Calculated properties

Crystal & System & Method & Remark & Removal energy at the easiest site found, with any ligands taken from the surface [eV] \\
\hline
GaN (0001) face bearing H2O on one in four first-layer Ga atoms and OH on all the others, once it has adsorbed 5.7 HCl/nm² & removal of one surface atom as GaCl3(g), 1.05 nm² surface cell & rev-vdW-DF2//r²SCAN+rVV10 & not checked against measurements; a rebuilt layer, which a real surface needn't reach; an upper bound; the polar slab has an unscreened field; the starting surface has a lower form & 3.20 \\
C(100)-(2×1):H diamond, one H per dimer atom, loaded with 1.0 adsorbed HCl per nm² & removal of one surface atom as CH2(g), 1.01 nm² surface cell & RPBE//r²SCAN+rVV10 & not checked against measurements; a rebuilt layer, which a real surface needn't reach; an upper bound & 5.05 \\
copper (100) surface, bare before adsorption, with 11.8 × 10¹⁴ F atoms/cm² adsorbed & removal of one surface atom as Cu(g), 1.01 nm² surface cell & RPBE//r²SCAN+rVV10 & not checked against measurements; a rebuilt layer, which a real surface needn't reach; an upper bound & 2.99 \\
initially bare HfN(100), after adsorbing 4.9 F per nm² & removal of one surface atom as HfF(g), 0.81 nm² cell & r²SCAN+rVV10 & not checked against measurements; an upper bound; r2SCAN+rVV10's magnetism here may be an artefact & 7.84 \\
S adsorbed on clean Ge(100)-p(2×2) with tilted dimers, 3.1 atoms/nm² & removal of one surface atom as GeS(g), 1.28 nm² surface cell & rev-vdW-DF2//r²SCAN+rVV10 & not checked against measurements; a rebuilt layer, which a real surface needn't reach; an upper bound & 2.30 \\
initially unpassivated 4H-SiC(11-20) with 7.5 nm⁻² adsorbed O & removal of one surface atom as SiO(g), 1.07 nm² surface cell & HSE06//r²SCAN+rVV10 & not checked against measurements; a rebuilt layer, which a real surface needn't reach; an upper bound & 5.48 \\
F-passivated Si(111) slab, one F per top Si atom, with 10.4 F per square nanometre adsorbed on it & removal of one surface atom as SiF2(g), 1.15 nm² surface cell & rev-vdW-DF2//r²SCAN+rVV10 & not checked against measurements; a rebuilt layer, which a real surface needn't reach; an upper bound & 1.36 \\
initially clean GaAs(110) after adsorption of 3.0 Br atoms per nm² & removal of one surface atom as GaBr(g), 1.35 nm² surface cell & RPBE//r²SCAN+rVV10 & not checked against measurements; a rebuilt layer, which a real surface needn't reach; an upper bound & 1.65 \\
H/c-TaN(100) (cubic phase) with 20.8 H atoms nm⁻² adsorbed on the originally clean surface & removal of one surface atom as NH3(g), 0.77 nm² surface cell & r²SCAN+rVV10 & not checked against measurements; a rebuilt layer, which a real surface needn't reach; an upper bound; r2SCAN+rVV10's magnetism here may be an artefact; the slab may be too thin; the starting surface has a lower form & 4.73 \\
niobium (110) surface, bare before adsorption, with 6.5 × 10¹⁴ Br atoms/cm² adsorbed & removal of one surface atom as Nb(g), 0.92 nm² surface cell & r²SCAN+rVV10 & not checked against measurements; an upper bound & 8.13 \\
reconstructed, initially clean β-Si3N4(0001) surface with 4.0 adsorbed Cl atoms per nm² & removal of one surface atom as SiCl4(g), 1.50 nm² surface cell & rev-vdW-DF2//r²SCAN+rVV10 & not checked against measurements; a rebuilt layer, which a real surface needn't reach; an upper bound & 7.83 \\
HBr-dosed m-ZrO2(-111), initially clean, at an uptake of 10.5 HBr nm⁻² & removal of one surface atom as ZrBr4(g), 1.33 nm² surface cell & HSE06//r²SCAN+rVV10 & not checked against measurements; a rebuilt layer, which a real surface needn't reach; an upper bound & 1.15 \\
initially bare hexagonal La2O3(0001) after adsorption of 7.5 HF per nm² & removal of one surface atom as H2O(g), 1.20 nm² surface cell & r²SCAN+rVV10 & not checked against measurements; a rebuilt layer, which a real surface needn't reach; an upper bound & 2.57 \\
initially clean NiSi(010) (Pnma setting, b the shortest axis) after adsorption of 3.5 S/nm² & removal of one surface atom as Ni(g), 1.13 nm² surface cell & rev-vdW-DF2//r²SCAN+rVV10 & not checked against measurements; a rebuilt layer, which a real surface needn't reach; an upper bound; the starting surface has a lower form & 6.13 \\
rutile GeO2(110) fluorinated to 5.6 terminal and 5.6 bridging F/nm² and then modified by replacing 0.9 O/nm² at 2 F per O removed & removal of one surface atom as GeF4(g), 1.07 nm² surface cell & rev-vdW-DF2//r²SCAN+rVV10 & not checked against measurements; a rebuilt layer, which a real surface needn't reach; an upper bound; sensitive to the slab's thickness & 2.90 \\
initially bare Cu2O(111), after adsorbing 4.8 HCl per nm² & removal of one surface atom as CuCl(g), 1.24 nm² cell & r²SCAN+rVV10 & not checked against measurements; a rebuilt layer, which a real surface needn't reach; an upper bound & 3.24 \\
aminated monoclinic HfO2(001), with 3.8 bridging NH2 and 3.8 bridging OH per nm², after adsorbing 7.6 HF per nm² & removal of one surface atom as H2O(g), 1.05 nm² cell & RPBE//r²SCAN+rVV10 & not checked against measurements; a rebuilt layer, which a real surface needn't reach; an upper bound; the starting surface has a lower form & 1.08 \\
rearranged form of bare C54-TiSi2(001), after adsorbing 7.7 I per nm² & removal of one surface atom as SiI4(g), 1.57 nm² cell & rev-vdW-DF2//r²SCAN+rVV10 & not checked against measurements; a rebuilt layer, which a real surface needn't reach; an upper bound & 2.39 \\
initially bare amorphous InGaZnO4, after adsorbing 12.0 HCl per nm² & removal of one surface atom as ZnCl2(g), 1.16 nm² cell & rev-vdW-DF2//r²SCAN+rVV10 & not checked against measurements; a rebuilt layer, which a real surface needn't reach; an upper bound; one patch of a glass that a learned potential made & 1.86 \\
(111)-oriented bixbyite-phase In2O3 with HBr adsorbed on its previously bare surface at an areal density of 5.1 nm⁻² & removal of one surface atom as H2O(g), 1.78 nm² surface cell & r²SCAN+rVV10 & not checked against measurements; a rebuilt layer, which a real surface needn't reach; an upper bound & 1.47 \\
initially bare NbN(100) after substitution of 7.7 N per nm², each by 3 F & removal of one surface atom as Nb(g), 0.78 nm² surface cell & rev-vdW-DF2//r²SCAN+rVV10 & not checked against measurements; a rebuilt layer, which a real surface needn't reach; an upper bound; its electronic state is in doubt; r2SCAN+rVV10's magnetism here may be an artefact; the slab may be too thin & 9.93 \\
initially bare Ir(111), after adsorbing 3.9 O per nm² & removal of one surface atom as IrO2(g), 0.76 nm² cell & RPBE//r²SCAN+rVV10 & not checked against measurements; an upper bound & 5.08 \\
4.4 HF/nm² adsorbed on fluorinated α-Al2O3(0001) with an initial bridging-F coverage of 15.3 nm⁻² & removal of one surface atom as AlF3(g), 1.37 nm² surface cell & rev-vdW-DF2//r²SCAN+rVV10 & not checked against measurements; a rebuilt layer, which a real surface needn't reach; an upper bound & 2.67 \\
initially clean AlN(10-10) after adsorption of 6.5 Cl atoms per nm² & removal of one surface atom as AlCl3(g), 0.93 nm² surface cell & rev-vdW-DF2//r²SCAN+rVV10 & not checked against measurements; a rebuilt layer, which a real surface needn't reach; an upper bound & 5.90 \\
initially bare Ag(111), after adsorbing 13.9 S per nm² & removal of one surface atom as Ag(g), 0.86 nm² cell & rev-vdW-DF2//r²SCAN+rVV10 & not checked against measurements; a rebuilt layer, which a real surface needn't reach; an upper bound & 2.72 \\
hydroxylated MgO(111), with 13.1 bridging OH per nm², after replacing 3.3 OH per nm² by Br & removal of one surface atom as MgBr2(g), 0.92 nm² cell & RPBE//r²SCAN+rVV10 & not checked against measurements; an upper bound & 2.80 \\
initially clean ZrN(100) after adsorption of 14.3 Br atoms per nm² & removal of one surface atom as Zr(g), 0.84 nm² surface cell & RPBE//r²SCAN+rVV10 & not checked against measurements; a rebuilt layer, which a real surface needn't reach; an upper bound; its electronic state is in doubt; may include the layer's own relaxation & 12.87 \\
gold (111) surface, bare before adsorption, with 27.5 × 10¹⁴ F atoms/cm² adsorbed & removal of one surface atom as AuF3(g), 0.87 nm² surface cell & RPBE//r²SCAN+rVV10 & not checked against measurements; a rebuilt layer, which a real surface needn't reach; an upper bound & 1.01 \\
initially bare Si0.5Ge0.5(100), with buckled dimers (p(2×2)), after adsorbing 19.6 O per nm² & removal of one surface atom as SiO(g), 1.23 nm² cell & rev-vdW-DF2//r²SCAN+rVV10 & not checked against measurements; a rebuilt layer, which a real surface needn't reach; an upper bound; one random arrangement of the alloy & 4.62 \\
bare TiO2-terminated tetragonal SrTiO3(001) after adsorption of 9.9 HCl per nm² & removal of one surface atom as TiCl4(g), 1.21 nm² surface cell & RPBE//r²SCAN+rVV10 & not checked against measurements; a rebuilt layer, which a real surface needn't reach; an upper bound & 1.06 \\
tungsten (110) surface, bare before adsorption, with 10.6 × 10¹⁴ I atoms/cm² adsorbed & removal of one surface atom as WI4(g), 0.85 nm² surface cell & RPBE//r²SCAN+rVV10 & not checked against measurements; a rebuilt layer, which a real surface needn't reach; an upper bound & -1.76 \\
F-terminated bixbyite Y2O3(111) (fluorinated, 3.1 bridging F nm⁻²) with an additional 1.0 HF nm⁻² adsorbed & removal of one surface atom as YF3(g), 1.94 nm² surface cell & r²SCAN+rVV10 & not checked against measurements; an upper bound & 8.60 \\